Calculated properties

With r2SCAN, we obtain for Sc3CoAl [P6_3/mmc, no. 194] an electronic density of states near the Fermi level (within about 0.2 eV) of 0.826 states/eV per atom.